According to r²SCAN on r²SCAN+rVV10 geometries, a polar o-phase (Pca21) HfO2 (001) film with 4 layers of metal ions and vacuum on both sides (polar axis c, with 2 × (O replaced by 2 F) on each face per 26 Å² cell, faces named by its polarization as cut) (remark: not checked against measurements; the film left that phase as it relaxed, and what it became depends on the search) has an excess energy normalised to surface area, averaged over both sides, taking the crystal and free HF and H2O at 0 K as zero of -1.612 J m⁻², an energy above the monoclinic bulk (space group P21/c), with HF and H2O referenced to the free molecules at 0 K of -597.5 meV per cation and an E_vac(P+ face) − E_vac(P− face) of 0.00 eV.
At the r²SCAN on r²SCAN+rVV10 geometries level, a polar o-phase (Pca21) Hf0.5Zr0.5O2 (001) film with 6 layers of metal ions and vacuum on both sides (polar axis c, Hf and Zr in alternate planes, at -1.5% biaxial strain, bare, faces named by its polarization as cut) (remark: not checked against measurements; the film left that phase as it relaxed, and what it became depends on the search) shows a (E_slab − N·E_bulk)/(2A), with E_bulk at the same strain as the slab of 1.416 J m⁻², a total energy minus that of the strain-free bulk P21/c structure of 463.7 meV per cation and an E_vac(P+ face) − E_vac(P− face) of 0.00 eV.
According to HSE06 on r²SCAN+rVV10 geometries, a polar o-phase (Pca21) ZrO2 (011) film with 4 layers of metal ions and vacuum on both sides (polar axis c, bare, faces named by its polarization as cut) (remark: not checked against measurements; the film left that phase as it relaxed, and what it became depends on the search) has a surface excess energy per unit area relative to the parent crystal, averaged over both sides of 1.066 J m⁻², an energy with respect to the bulk monoclinic (P21/c) phase of 692.0 meV per cation and an E_vac(P+ face) − E_vac(P− face) of 0.00 eV.